Relaxed structures from a DFT study of these cases:
- a 2-atom Co cluster on bare monoclinic WO3(001)
- a single Co adatom on bare monoclinic WO3(001)
- a 3-atom Co cluster on bare monoclinic WO3(001)
- a 4-atom Co cluster on bare monoclinic WO3(001)
- a 5-atom Co cluster on bare monoclinic WO3(001)
- a 6-atom Co cluster on bare monoclinic WO3(001)

They can include metastable forms and reference structures, such as a clean host or a free molecule. Learned potentials proposed many of the starting structures, and made any amorphous part.

A slab (Co4O96W32, net moment 8.1 μB), relaxed in r2SCAN+rVV10 with the first 64 atoms held:
132
Lattice="10.4162 0 0 -0.0416 10.4161 0 0 0 34.3" pbc="T T F"
O 4.424 1.112 2
O 9.318 1.441 2.007
O 9.612 6.32 2
O 4.089 6.649 2.007
W 4.149 1.048 3.661
W 9.276 1.123 3.662
O 8.126 4.812 3.746
O 2.88 4.854 3.699
W 4.048 6.331 3.662
W 9.336 6.256 3.661
O 2.897 10.02 3.746
O 8.067 10.062 3.699
O 2.665 2.281 3.782
O 5.56 5.126 3.781
O 7.852 7.489 3.782
O 0.332 10.335 3.781
O 7.857 2.3 4.171
O 0.109 2.528 4.24
O 5.28 2.56 4.194
O 0.368 5.108 4.168
O 2.628 7.508 4.171
O 5.297 7.736 4.24
O 0.051 7.768 4.194
O 5.555 10.316 4.168
W 1.564 3.659 4.407
W 6.673 3.763 4.408
W 6.751 8.867 4.407
W 1.444 8.971 4.408
O 9.296 0.739 5.964
O 3.805 1.02 5.976
O 4.067 5.947 5.964
O 8.992 6.228 5.976
O 1.916 3.687 6.095
O 6.723 4.072 6.104
O 7.103 8.895 6.095
O 1.494 9.28 6.104
W 4.214 0.994 7.665
W 9.344 1.102 7.664
O 0.459 2.131 7.727
O 5.624 2.179 7.666
O 8.207 2.538 7.728
O 0.05 4.708 7.725
W 9.402 6.202 7.665
W 4.115 6.31 7.664
O 5.646 7.339 7.727
O 0.395 7.387 7.666
O 2.978 7.746 7.728
O 5.237 9.916 7.725
O 3.039 2.491 8.233
O 5.211 4.751 8.222
O 2.626 5.152 8.223
O 8.226 7.699 8.233
O -0.018 9.959 8.222
O 7.813 10.36 8.223
W 1.601 3.622 8.293
W 6.707 3.694 8.293
O 7.883 5.107 8.284
W 6.788 8.83 8.293
W 1.478 8.902 8.293
O 2.654 10.315 8.284
O 4.554 1.029 9.857
O 9.432 1.367 9.868
O 9.741 6.237 9.857
O 4.203 6.575 9.868
O 6.728 3.281 9.989
O 1.227 3.586 10
O 1.513 8.479 9.986
O 6.4 8.779 9.993
O 8.207 9.931 11.537
W 4.21 1.003 11.559
W 9.437 0.965 11.554
O 3.047 4.745 11.615
O 8.286 4.694 11.632
W 4.213 6.202 11.56
W 9.393 6.212 11.557
O 2.737 2.138 11.652
O 5.685 5.073 11.709
O 7.92 7.346 11.676
O 3.063 9.897 11.66
O 0.473 10.258 11.664
O 7.964 2.116 12.107
O 5.319 2.473 12.129
O 0.454 5.071 12.115
O 2.73 7.313 12.114
O 0.09 7.676 12.118
O 5.655 10.295 12.101
O 0.16 2.413 12.199
W 1.591 3.607 12.176
W 6.83 3.579 12.179
O 5.327 7.648 12.179
W 1.598 8.782 12.192
W 6.775 8.823 12.191
O 9.348 0.456 13.613
O 3.858 0.89 13.732
O 9.024 6.121 13.735
O 1.99 3.639 13.913
O 6.874 3.897 13.931
O 4.199 5.87 13.873
O 7.069 8.829 13.948
O 1.633 9.019 13.961
W 9.539 0.923 15.261
O 0.582 2.033 15.272
W 4.192 0.948 15.414
W 9.367 6.144 15.413
O 5.664 2.124 15.481
O 8.42 2.418 15.576
O 0.171 4.704 15.64
W 4.254 6.061 15.571
O 0.46 7.268 15.623
O 5.674 7.308 15.851
O 5.33 9.955 15.86
W 1.616 3.525 15.997
W 6.851 3.522 16.035
O 3.095 7.512 16.037
O 8.323 7.612 16.005
O 0.06 9.92 15.98
O 2.78 10.182 16.044
O 7.923 10.402 15.988
O 3.123 2.324 16.089
O 8.05 5.008 16.146
W 1.657 8.673 16.081
W 6.82 8.781 16.099
O 5.401 4.708 16.21
O 2.804 4.962 16.178
Co 8.217 1.409 17.518
O 6.988 2.922 17.705
O 1.072 3.168 17.672
O 1.284 8.748 17.825
O 6.891 8.886 17.892
Co 10.307 10.097 17.976
Co 10.291 1.888 18.338
Co 8.213 9.924 18.724

A slab (Co4O96W32, net moment 8.1 μB), relaxed in r2SCAN+rVV10 with the first 64 atoms held:
132
Lattice="10.4162 0 0 -0.0416 10.4161 0 0 0 34.3" pbc="T T F"
O 4.424 1.112 2
O 9.318 1.441 2.007
O 9.612 6.32 2
O 4.089 6.649 2.007
W 4.149 1.048 3.661
W 9.276 1.123 3.662
O 8.126 4.812 3.746
O 2.88 4.854 3.699
W 4.048 6.331 3.662
W 9.336 6.256 3.661
O 2.897 10.02 3.746
O 8.067 10.062 3.699
O 2.665 2.281 3.782
O 5.56 5.126 3.781
O 7.852 7.489 3.782
O 0.332 10.335 3.781
O 7.857 2.3 4.171
O 0.109 2.528 4.24
O 5.28 2.56 4.194
O 0.368 5.108 4.168
O 2.628 7.508 4.171
O 5.297 7.736 4.24
O 0.051 7.768 4.194
O 5.555 10.316 4.168
W 1.564 3.659 4.407
W 6.673 3.763 4.408
W 6.751 8.867 4.407
W 1.444 8.971 4.408
O 9.296 0.739 5.964
O 3.805 1.02 5.976
O 4.067 5.947 5.964
O 8.992 6.228 5.976
O 1.916 3.687 6.095
O 6.723 4.072 6.104
O 7.103 8.895 6.095
O 1.494 9.28 6.104
W 4.214 0.994 7.665
W 9.344 1.102 7.664
O 0.459 2.131 7.727
O 5.624 2.179 7.666
O 8.207 2.538 7.728
O 0.05 4.708 7.725
W 9.402 6.202 7.665
W 4.115 6.31 7.664
O 5.646 7.339 7.727
O 0.395 7.387 7.666
O 2.978 7.746 7.728
O 5.237 9.916 7.725
O 3.039 2.491 8.233
O 5.211 4.751 8.222
O 2.626 5.152 8.223
O 8.226 7.699 8.233
O -0.018 9.959 8.222
O 7.813 10.36 8.223
W 1.601 3.622 8.293
W 6.707 3.694 8.293
O 7.883 5.107 8.284
W 6.788 8.83 8.293
W 1.478 8.902 8.293
O 2.654 10.315 8.284
O 4.554 1.029 9.857
O 9.432 1.367 9.868
O 9.741 6.237 9.857
O 4.203 6.575 9.868
O 6.726 3.254 9.98
O 1.201 3.576 9.987
O 1.504 8.471 9.988
O 6.415 8.798 10.005
O 3.014 4.74 11.524
W 4.196 0.997 11.555
W 9.454 0.999 11.56
O 2.736 2.135 11.644
O 8.283 4.671 11.602
W 4.213 6.174 11.557
W 9.388 6.182 11.553
O 7.927 7.345 11.65
O 3.059 9.896 11.629
O 8.23 9.948 11.619
O 0.457 10.265 11.643
O 5.695 5.043 11.652
O 7.957 2.095 12.1
O 5.311 2.456 12.14
O 0.449 5.078 12.127
O 2.739 7.328 12.141
O 0.088 7.666 12.142
O 5.638 10.272 12.138
O 0.151 2.424 12.193
W 1.605 3.617 12.192
W 6.822 3.559 12.181
O 5.354 7.618 12.2
W 1.583 8.78 12.156
W 6.785 8.816 12.161
O 4.159 5.618 13.642
O 8.937 6.039 13.701
O 9.442 0.608 13.82
O 3.764 0.923 13.771
O 1.983 3.629 13.905
O 6.905 3.814 13.935
O 7.184 8.823 13.924
O 1.578 9.197 13.899
O 3.065 7.603 15.203
W 4.244 6.073 15.304
O 0.342 7.357 15.338
W 4.164 0.963 15.437
W 9.352 6.083 15.362
O 5.671 7.299 15.402
W 9.548 0.886 15.506
O 5.664 2.059 15.548
O 5.393 9.934 15.649
O 0.507 2.115 15.694
O 0.194 4.763 15.705
O 5.359 4.694 15.908
W 1.561 8.653 15.917
O 8.329 2.265 15.97
W 6.936 8.758 15.957
O 3.116 2.338 16.123
W 6.883 3.441 16.093
O 8.056 4.921 16.098
O 8.299 7.489 16.086
W 1.618 3.577 16.196
O 2.804 5.161 16.19
O 0.224 9.94 16.207
O 8.085 10.165 16.164
O 2.948 10.062 16.259
Co 4.319 8.404 16.633
O 1.771 7.879 17.512
O 6.385 8.548 17.689
O 6.489 3.462 17.809
O 1.396 3.597 17.878
Co 5.157 5.024 17.907
Co 3.151 6.512 17.851
Co 5.333 7.141 18.358

A slab (Co4O96W32, net moment 8.5 μB), relaxed in r2SCAN+rVV10 with the first 64 atoms held:
132
Lattice="10.4162 0 0 -0.0416 10.4161 0 0 0 34.3" pbc="T T F"
O 4.424 1.112 2
O 9.318 1.441 2.007
O 9.612 6.32 2
O 4.089 6.649 2.007
W 4.149 1.048 3.661
W 9.276 1.123 3.662
O 8.126 4.812 3.746
O 2.88 4.854 3.699
W 4.048 6.331 3.662
W 9.336 6.256 3.661
O 2.897 10.02 3.746
O 8.067 10.062 3.699
O 2.665 2.281 3.782
O 5.56 5.126 3.781
O 7.852 7.489 3.782
O 0.332 10.335 3.781
O 7.857 2.3 4.171
O 0.109 2.528 4.24
O 5.28 2.56 4.194
O 0.368 5.108 4.168
O 2.628 7.508 4.171
O 5.297 7.736 4.24
O 0.051 7.768 4.194
O 5.555 10.316 4.168
W 1.564 3.659 4.407
W 6.673 3.763 4.408
W 6.751 8.867 4.407
W 1.444 8.971 4.408
O 9.296 0.739 5.964
O 3.805 1.02 5.976
O 4.067 5.947 5.964
O 8.992 6.228 5.976
O 1.916 3.687 6.095
O 6.723 4.072 6.104
O 7.103 8.895 6.095
O 1.494 9.28 6.104
W 4.214 0.994 7.665
W 9.344 1.102 7.664
O 0.459 2.131 7.727
O 5.624 2.179 7.666
O 8.207 2.538 7.728
O 0.05 4.708 7.725
W 9.402 6.202 7.665
W 4.115 6.31 7.664
O 5.646 7.339 7.727
O 0.395 7.387 7.666
O 2.978 7.746 7.728
O 5.237 9.916 7.725
O 3.039 2.491 8.233
O 5.211 4.751 8.222
O 2.626 5.152 8.223
O 8.226 7.699 8.233
O -0.018 9.959 8.222
O 7.813 10.36 8.223
W 1.601 3.622 8.293
W 6.707 3.694 8.293
O 7.883 5.107 8.284
W 6.788 8.83 8.293
W 1.478 8.902 8.293
O 2.654 10.315 8.284
O 4.554 1.029 9.857
O 9.432 1.367 9.868
O 9.741 6.237 9.857
O 4.203 6.575 9.868
O 6.741 3.285 10.003
O 1.229 3.591 10.014
O 1.521 8.485 10.002
O 6.401 8.791 10.007
W 9.441 0.962 11.548
W 4.208 1.013 11.551
O 2.725 2.129 11.642
O 3.06 4.732 11.611
W 4.216 6.19 11.552
W 9.39 6.222 11.55
O 7.907 7.336 11.647
O 8.222 9.929 11.553
O 8.302 4.691 11.655
O 5.703 5.084 11.685
O 3.079 9.895 11.672
O 0.485 10.274 11.653
O 7.959 2.102 12.11
O 5.31 2.486 12.098
O 0.465 5.091 12.108
O 2.721 7.299 12.108
O 0.079 7.692 12.107
O 5.66 10.31 12.113
O 0.146 2.424 12.192
W 1.578 3.611 12.151
W 6.833 3.574 12.151
O 5.312 7.654 12.17
W 1.604 8.779 12.155
W 6.762 8.821 12.16
O 9.38 0.461 13.634
O 3.87 0.955 13.726
O 9.035 6.141 13.721
O 4.207 5.833 13.827
O 1.967 3.636 13.895
O 6.832 3.874 13.912
O 7.084 8.784 13.913
O 1.638 9.04 13.929
W 9.486 0.942 15.279
O 0.557 2.041 15.299
W 4.21 0.943 15.404
W 9.383 6.156 15.397
O 8.378 2.424 15.482
W 4.232 6.02 15.524
O 5.704 2.06 15.627
O 0.174 4.71 15.644
O 0.454 7.288 15.605
O 5.333 9.892 15.674
O 5.653 7.241 15.922
O 3.092 7.519 15.877
O 3.129 2.345 16.047
W 1.608 3.51 15.995
W 6.883 3.52 16.018
O 8.315 7.589 16.017
W 1.68 8.69 16.033
O 0.112 9.951 15.98
O 7.971 10.327 15.981
O 5.389 4.658 16.1
O 8.056 5.012 16.099
W 6.779 8.719 16.075
O 2.823 10.191 16.068
O 2.796 4.965 16.183
O 1.077 3.139 17.671
O 6.985 3.168 17.777
O 1.376 8.675 17.795
O 6.848 9.015 17.817
Co 8.332 0.036 17.909
Co 0.035 10.057 17.963
Co 10.275 1.826 18.246
Co 8.164 2.108 18.686

A slab (Co4O96W32, net moment 8.7 μB), relaxed in r2SCAN+rVV10 with the first 64 atoms held:
132
Lattice="10.4162 0 0 -0.0416 10.4161 0 0 0 34.3" pbc="T T F"
O 4.424 1.112 2
O 9.318 1.441 2.007
O 9.612 6.32 2
O 4.089 6.649 2.007
W 4.149 1.048 3.661
W 9.276 1.123 3.662
O 8.126 4.812 3.746
O 2.88 4.854 3.699
W 4.048 6.331 3.662
W 9.336 6.256 3.661
O 2.897 10.02 3.746
O 8.067 10.062 3.699
O 2.665 2.281 3.782
O 5.56 5.126 3.781
O 7.852 7.489 3.782
O 0.332 10.335 3.781
O 7.857 2.3 4.171
O 0.109 2.528 4.24
O 5.28 2.56 4.194
O 0.368 5.108 4.168
O 2.628 7.508 4.171
O 5.297 7.736 4.24
O 0.051 7.768 4.194
O 5.555 10.316 4.168
W 1.564 3.659 4.407
W 6.673 3.763 4.408
W 6.751 8.867 4.407
W 1.444 8.971 4.408
O 9.296 0.739 5.964
O 3.805 1.02 5.976
O 4.067 5.947 5.964
O 8.992 6.228 5.976
O 1.916 3.687 6.095
O 6.723 4.072 6.104
O 7.103 8.895 6.095
O 1.494 9.28 6.104
W 4.214 0.994 7.665
W 9.344 1.102 7.664
O 0.459 2.131 7.727
O 5.624 2.179 7.666
O 8.207 2.538 7.728
O 0.05 4.708 7.725
W 9.402 6.202 7.665
W 4.115 6.31 7.664
O 5.646 7.339 7.727
O 0.395 7.387 7.666
O 2.978 7.746 7.728
O 5.237 9.916 7.725
O 3.039 2.491 8.233
O 5.211 4.751 8.222
O 2.626 5.152 8.223
O 8.226 7.699 8.233
O -0.018 9.959 8.222
O 7.813 10.36 8.223
W 1.601 3.622 8.293
W 6.707 3.694 8.293
O 7.883 5.107 8.284
W 6.788 8.83 8.293
W 1.478 8.902 8.293
O 2.654 10.315 8.284
O 4.554 1.029 9.857
O 9.432 1.367 9.868
O 9.741 6.237 9.857
O 4.203 6.575 9.868
O 6.732 3.284 10.005
O 1.229 3.595 10.018
O 1.519 8.484 10.003
O 6.4 8.787 10.009
W 4.201 1.008 11.55
W 9.444 0.957 11.545
W 9.383 6.214 11.548
O 8.222 9.922 11.532
O 2.724 2.129 11.634
O 3.063 4.736 11.615
O 8.301 4.686 11.637
W 4.222 6.193 11.552
O 5.703 5.082 11.693
O 7.905 7.335 11.66
O 3.077 9.89 11.669
O 0.489 10.269 11.656
O 7.957 2.097 12.096
O 5.307 2.483 12.118
W 1.578 3.613 12.138
W 6.832 3.565 12.147
O 0.461 5.09 12.113
O 2.723 7.296 12.108
O 0.077 7.687 12.106
O 5.661 10.313 12.1
O 0.147 2.423 12.19
O 5.313 7.658 12.17
W 1.6 8.768 12.158
W 6.763 8.829 12.153
O 9.351 0.451 13.603
O 3.851 0.909 13.72
O 9.023 6.13 13.723
O 1.986 3.63 13.883
O 6.876 3.885 13.907
O 4.22 5.862 13.854
O 7.065 8.822 13.917
O 1.629 9.01 13.939
W 9.544 0.919 15.249
O 0.605 2.006 15.266
W 4.196 0.953 15.397
W 9.374 6.146 15.398
O 5.688 2.101 15.487
W 4.264 6.059 15.549
O 8.447 2.438 15.553
O 0.171 4.688 15.583
O 0.467 7.246 15.643
O 5.325 9.934 15.791
O 5.686 7.293 15.865
O 7.958 0.003 15.964
W 1.624 3.533 15.957
W 6.866 3.521 16.011
O 3.108 7.529 15.969
O 8.335 7.634 15.962
W 1.67 8.68 16.046
O 0.05 9.898 15.954
O 2.781 10.202 16.034
O 3.149 2.354 16.058
O 8.06 5.02 16.145
W 6.823 8.783 16.062
O 5.406 4.692 16.172
O 2.805 4.977 16.162
Co 8.229 1.424 17.501
O 1.072 3.169 17.627
O 6.999 2.937 17.686
O 1.307 8.752 17.791
O 6.895 8.906 17.855
Co 10.312 10.092 17.944
Co 10.309 1.885 18.311
Co 8.217 9.937 18.693

A slab (Co4O96W32, net moment 9 μB), relaxed in r2SCAN+rVV10 with the first 64 atoms held:
132
Lattice="10.4162 0 0 -0.0416 10.4161 0 0 0 34.3" pbc="T T F"
O 4.424 1.112 2
O 9.318 1.441 2.007
O 9.612 6.32 2
O 4.089 6.649 2.007
W 4.149 1.048 3.661
W 9.276 1.123 3.662
O 8.126 4.812 3.746
O 2.88 4.854 3.699
W 4.048 6.331 3.662
W 9.336 6.256 3.661
O 2.897 10.02 3.746
O 8.067 10.062 3.699
O 2.665 2.281 3.782
O 5.56 5.126 3.781
O 7.852 7.489 3.782
O 0.332 10.335 3.781
O 7.857 2.3 4.171
O 0.109 2.528 4.24
O 5.28 2.56 4.194
O 0.368 5.108 4.168
O 2.628 7.508 4.171
O 5.297 7.736 4.24
O 0.051 7.768 4.194
O 5.555 10.316 4.168
W 1.564 3.659 4.407
W 6.673 3.763 4.408
W 6.751 8.867 4.407
W 1.444 8.971 4.408
O 9.296 0.739 5.964
O 3.805 1.02 5.976
O 4.067 5.947 5.964
O 8.992 6.228 5.976
O 1.916 3.687 6.095
O 6.723 4.072 6.104
O 7.103 8.895 6.095
O 1.494 9.28 6.104
W 4.214 0.994 7.665
W 9.344 1.102 7.664
O 0.459 2.131 7.727
O 5.624 2.179 7.666
O 8.207 2.538 7.728
O 0.05 4.708 7.725
W 9.402 6.202 7.665
W 4.115 6.31 7.664
O 5.646 7.339 7.727
O 0.395 7.387 7.666
O 2.978 7.746 7.728
O 5.237 9.916 7.725
O 3.039 2.491 8.233
O 5.211 4.751 8.222
O 2.626 5.152 8.223
O 8.226 7.699 8.233
O -0.018 9.959 8.222
O 7.813 10.36 8.223
W 1.601 3.622 8.293
W 6.707 3.694 8.293
O 7.883 5.107 8.284
W 6.788 8.83 8.293
W 1.478 8.902 8.293
O 2.654 10.315 8.284
O 4.554 1.029 9.857
O 9.432 1.367 9.868
O 9.741 6.237 9.857
O 4.203 6.575 9.868
O 6.734 3.255 9.995
O 1.199 3.584 10
O 1.51 8.472 10.004
O 6.415 8.807 10.024
W 4.181 1.004 11.546
O 3.024 4.733 11.516
W 4.222 6.161 11.547
W 9.376 6.187 11.545
W 9.465 0.989 11.551
O 2.721 2.13 11.622
O 8.294 4.666 11.607
O 5.71 5.049 11.638
O 7.914 7.338 11.631
O 3.069 9.893 11.634
O 8.242 9.943 11.622
O 0.471 10.272 11.628
O 7.956 2.08 12.101
O 5.302 2.463 12.129
O 0.452 5.093 12.126
O 2.737 7.313 12.132
O 0.078 7.672 12.133
W 1.586 8.761 12.121
W 6.767 8.823 12.116
O 5.638 10.285 12.137
O 0.141 2.431 12.184
W 6.825 3.542 12.15
W 1.589 3.624 12.16
O 5.345 7.621 12.195
O 4.161 5.604 13.626
O 8.929 6.055 13.69
O 9.476 0.602 13.807
O 3.757 0.947 13.754
O 1.974 3.62 13.876
O 6.901 3.811 13.91
O 7.182 8.817 13.896
O 1.579 9.183 13.872
O 3.107 7.63 15.166
W 4.251 6.07 15.285
W 9.362 6.085 15.346
O 0.37 7.336 15.334
W 4.167 0.971 15.418
O 5.702 7.267 15.386
W 9.555 0.88 15.492
O 5.684 2.036 15.553
O 5.379 9.914 15.593
O 0.524 2.096 15.724
O 0.191 4.744 15.655
O 8.353 2.293 15.901
O 5.352 4.676 15.893
W 1.582 8.657 15.883
W 6.949 8.759 15.901
O 3.14 2.368 16.1
W 6.895 3.447 16.06
O 8.053 4.944 16.086
O 8.332 7.517 16.065
O 8.074 10.19 16.143
W 1.625 3.579 16.172
O 2.8 5.181 16.162
O 0.228 9.921 16.178
O 2.944 10.09 16.237
Co 4.351 8.406 16.597
O 1.819 7.881 17.476
O 6.371 8.549 17.633
O 6.516 3.453 17.78
Co 3.176 6.503 17.837
O 1.408 3.631 17.854
Co 5.175 5.007 17.889
Co 5.358 7.128 18.328

A slab (Co4O96W32, net moment 8.4 μB), relaxed in PBEsol with the first 64 atoms held:
132
Lattice="10.4162 0 0 -0.0416 10.4161 0 0 0 34.3" pbc="T T F"
O 4.424 1.112 2
O 9.318 1.441 2.007
O 9.612 6.32 2
O 4.089 6.649 2.007
W 4.149 1.048 3.661
W 9.276 1.123 3.662
O 8.126 4.812 3.746
O 2.88 4.854 3.699
W 4.048 6.331 3.662
W 9.336 6.256 3.661
O 2.897 10.02 3.746
O 8.067 10.062 3.699
O 2.665 2.281 3.782
O 5.56 5.126 3.781
O 7.852 7.489 3.782
O 0.332 10.335 3.781
O 7.857 2.3 4.171
O 0.109 2.528 4.24
O 5.28 2.56 4.194
O 0.368 5.108 4.168
O 2.628 7.508 4.171
O 5.297 7.736 4.24
O 0.051 7.768 4.194
O 5.555 10.316 4.168
W 1.564 3.659 4.407
W 6.673 3.763 4.408
W 6.751 8.867 4.407
W 1.444 8.971 4.408
O 9.296 0.739 5.964
O 3.805 1.02 5.976
O 4.067 5.947 5.964
O 8.992 6.228 5.976
O 1.916 3.687 6.095
O 6.723 4.072 6.104
O 7.103 8.895 6.095
O 1.494 9.28 6.104
W 4.214 0.994 7.665
W 9.344 1.102 7.664
O 0.459 2.131 7.727
O 5.624 2.179 7.666
O 8.207 2.538 7.728
O 0.05 4.708 7.725
W 9.402 6.202 7.665
W 4.115 6.31 7.664
O 5.646 7.339 7.727
O 0.395 7.387 7.666
O 2.978 7.746 7.728
O 5.237 9.916 7.725
O 3.039 2.491 8.233
O 5.211 4.751 8.222
O 2.626 5.152 8.223
O 8.226 7.699 8.233
O -0.018 9.959 8.222
O 7.813 10.36 8.223
W 1.601 3.622 8.293
W 6.707 3.694 8.293
O 7.883 5.107 8.284
W 6.788 8.83 8.293
W 1.478 8.902 8.293
O 2.654 10.315 8.284
O 4.554 1.029 9.857
O 9.432 1.367 9.868
O 9.741 6.237 9.857
O 4.203 6.575 9.868
O 6.736 3.323 10.016
O 1.264 3.589 10.025
O 1.519 8.522 10.013
O 6.43 8.788 10.014
W 4.25 1 11.568
W 9.417 1.008 11.574
W 4.191 6.239 11.568
W 9.431 6.216 11.566
O 8.229 9.948 11.606
O 2.751 2.141 11.701
O 8.293 4.721 11.691
O 3.067 4.751 11.651
O 5.688 5.103 11.739
O 7.929 7.348 11.695
O 3.073 9.92 11.71
O 0.474 10.292 11.715
O 7.961 2.141 12.088
O 5.324 2.491 12.099
O 0.474 5.093 12.089
O 2.72 7.325 12.092
O 0.09 7.7 12.094
O 5.31 7.67 12.145
O 5.67 10.311 12.084
O 0.158 2.445 12.179
W 1.615 3.602 12.162
W 6.812 3.625 12.166
W 1.585 8.824 12.183
W 6.792 8.805 12.177
O 9.379 0.571 13.667
O 9.105 6.178 13.748
O 3.951 0.943 13.756
O 1.958 3.667 13.924
O 6.832 3.879 13.943
O 4.215 5.935 13.89
O 7.008 8.772 13.937
O 1.636 9.002 13.966
W 9.502 1.009 15.342
O 0.602 2.051 15.298
W 4.229 0.974 15.45
W 9.397 6.186 15.441
O 8.405 2.483 15.517
O 5.711 2.105 15.643
W 4.247 6.083 15.597
O 0.187 4.736 15.666
O 0.457 7.304 15.736
O 5.327 9.944 15.847
O 7.932 10.344 15.885
W 1.629 3.549 16.008
W 6.883 3.563 16.037
O 5.652 7.304 16.016
O 3.087 7.554 15.986
O 8.312 7.628 16.019
O 0.091 9.946 15.987
O 3.149 2.376 16.07
O 8.063 5.058 16.123
W 1.676 8.731 16.112
O 2.799 10.228 16.056
O 5.404 4.715 16.165
O 2.814 4.994 16.224
W 6.805 8.774 16.173
O 1.061 3.134 17.662
Co 8.325 0.084 17.796
O 7.062 3.132 17.77
O 1.391 8.768 17.88
O 6.927 9.018 17.929
Co 0.024 10.127 17.945
Co 10.196 1.859 18.131
Co 8.136 2.023 18.721

A slab (Co4O96W32, net moment 8.4 μB), relaxed in rev-vdW-DF2 with the first 64 atoms held:
132
Lattice="10.4162 0 0 -0.0416 10.4161 0 0 0 34.3" pbc="T T F"
O 4.424 1.112 2
O 9.318 1.441 2.007
O 9.612 6.32 2
O 4.089 6.649 2.007
W 4.149 1.048 3.661
W 9.276 1.123 3.662
O 8.126 4.812 3.746
O 2.88 4.854 3.699
W 4.048 6.331 3.662
W 9.336 6.256 3.661
O 2.897 10.02 3.746
O 8.067 10.062 3.699
O 2.665 2.281 3.782
O 5.56 5.126 3.781
O 7.852 7.489 3.782
O 0.332 10.335 3.781
O 7.857 2.3 4.171
O 0.109 2.528 4.24
O 5.28 2.56 4.194
O 0.368 5.108 4.168
O 2.628 7.508 4.171
O 5.297 7.736 4.24
O 0.051 7.768 4.194
O 5.555 10.316 4.168
W 1.564 3.659 4.407
W 6.673 3.763 4.408
W 6.751 8.867 4.407
W 1.444 8.971 4.408
O 9.296 0.739 5.964
O 3.805 1.02 5.976
O 4.067 5.947 5.964
O 8.992 6.228 5.976
O 1.916 3.687 6.095
O 6.723 4.072 6.104
O 7.103 8.895 6.095
O 1.494 9.28 6.104
W 4.214 0.994 7.665
W 9.344 1.102 7.664
O 0.459 2.131 7.727
O 5.624 2.179 7.666
O 8.207 2.538 7.728
O 0.05 4.708 7.725
W 9.402 6.202 7.665
W 4.115 6.31 7.664
O 5.646 7.339 7.727
O 0.395 7.387 7.666
O 2.978 7.746 7.728
O 5.237 9.916 7.725
O 3.039 2.491 8.233
O 5.211 4.751 8.222
O 2.626 5.152 8.223
O 8.226 7.699 8.233
O -0.018 9.959 8.222
O 7.813 10.36 8.223
W 1.601 3.622 8.293
W 6.707 3.694 8.293
O 7.883 5.107 8.284
W 6.788 8.83 8.293
W 1.478 8.902 8.293
O 2.654 10.315 8.284
O 4.554 1.029 9.857
O 9.432 1.367 9.868
O 9.741 6.237 9.857
O 4.203 6.575 9.868
O 6.737 3.29 10.017
O 1.233 3.589 10.026
O 1.519 8.49 10.013
O 6.402 8.787 10.017
W 4.229 0.998 11.57
W 9.432 0.975 11.571
O 3.093 4.703 11.628
W 4.206 6.205 11.569
W 9.41 6.212 11.568
O 8.256 9.9 11.58
O 2.707 2.094 11.676
O 8.333 4.665 11.682
O 5.731 5.116 11.716
O 7.885 7.302 11.674
O 3.11 9.865 11.701
O 0.513 10.305 11.695
O 7.932 2.079 12.127
O 5.286 2.512 12.124
O 0.5 5.117 12.126
O 2.691 7.267 12.127
O 0.054 7.718 12.123
O 5.695 10.335 12.125
O 0.122 2.453 12.221
W 1.598 3.599 12.182
W 6.825 3.592 12.182
O 5.279 7.681 12.189
W 1.598 8.793 12.199
W 6.778 8.805 12.194
O 9.388 0.478 13.69
O 3.889 0.927 13.771
O 9.051 6.152 13.765
O 1.991 3.635 13.934
O 4.226 5.842 13.889
O 6.846 3.889 13.955
O 7.064 8.768 13.95
O 1.639 9.022 13.98
O 0.635 1.98 15.335
W 9.511 0.949 15.357
W 4.23 0.944 15.461
O 8.443 2.46 15.521
W 9.401 6.154 15.454
O 5.746 2.047 15.62
W 4.254 6.029 15.599
O 0.168 4.67 15.657
O 0.493 7.252 15.705
O 5.315 9.882 15.81
O 5.692 7.236 15.995
O 3.126 7.544 15.959
O 7.931 10.351 15.999
O 3.184 2.371 16.117
W 1.627 3.508 16.052
W 6.9 3.518 16.068
O 8.353 7.622 16.069
W 1.69 8.696 16.144
O 0.075 9.894 16.071
O 2.789 10.223 16.122
O 5.389 4.646 16.196
O 8.057 5.041 16.177
W 6.808 8.733 16.196
O 2.79 4.985 16.254
O 1.071 3.12 17.718
O 7.058 3.077 17.803
Co 8.327 0.041 17.948
O 1.415 8.665 17.913
O 6.862 8.964 17.956
Co 0.041 10.058 18.071
Co 10.233 1.81 18.266
Co 8.142 2.01 18.823
